| compound | space group | case | method | remark | result |
|---|---|---|---|---|---|
| zinc-blende SiC | - | Sc replacing Si (Sc_{Si}), most stable geometry for each charge state | hybrid DFT (HSE06) | not checked against measurements | diagonal component of the isotropic elastic dipole tensor, P_11 = P_22 = P_33 (charge state -1, E_F at VBM, positive for lattice expansion) 14.7 eV |
| zinc-blende ZnSe | - | Pb replacing Zn (Pb_{Zn}), most stable geometry for each charge state | hybrid DFT (HSE06) | not checked against measurements | diagonal component of the isotropic elastic dipole tensor, P_11 = P_22 = P_33 (charge state +2, E_F at VBM, positive for lattice expansion) 9.6 eV |
| cubic GaSb | - | Sb-on-Ga antisite (Sb_{Ga}), most stable geometry for each charge state | DD-r2SCAN | not checked against measurements | one third of the trace of the isotropic elastic dipole tensor, Tr(P)/3, in the 0 charge state (positive if the defect expands the lattice) 8.5 eV |
| rock-salt ZrN | Fm-3m | Co on Zr's site | DFT (r2SCAN) | not checked against measurements | isotropic elastic dipole (positive for lattice expansion) -5.6 eV |